First-principles data

formula, symmetry, case, functional, remark, result
clean Cu₂O(111) slab, -, "surface Cu atom (bonded to O, and to N of the adsorbate; 0.4 Å below the adsorbate-free surface's top heavy atom; one of 2 alike) beside intact adsorbed HfCp(NMe2)3, surface concentration Γ = 0.81 nm⁻²", r2SCAN on r2SCAN+rVV10 geometries, "another termination may be more stable; the surface is metastable, as it has a lower form; partly dissociated, with a bond stretched by over 18%", "Bader charge of Cu (ground state) 0.51 e; Bader charge of Cu (with the core hole, counting its charge) 1.07 e; range of the initial-state Cu 2p3/2 shifts over the like atoms (highest less lowest) 0.07 eV"
clean Cu(111) surface, -, "surface Cu atom (bonded to 9 Cu, and to Al of the adsorbate; level with the adsorbate-free surface's top heavy atom; Cu-Cu 2.47 to 2.57 Å, Cu-adsorbate Al 2.83 Å) beside the adsorbed product of the step AlMe3 → AlMe2* + Me*, surface concentration Γ = 1.14 nm⁻²", r2SCAN on r2SCAN+rVV10 geometries, the product may have lower forms, "Bader charge of Cu (ground state) 0.00 e; Bader charge of Cu (with the core hole, counting its charge) 0.49 e"
RhSi (rhodium silicide), Pnma, Cu_Si, r2SCAN, -, Bader charge of Cu 0.08 e; magnetic moment of Cu 0 μB; relaxation volume 0.3 Å³; shortest Cu-Si distance 2.50 Å; shortest Cu-Rh distance 2.52 Å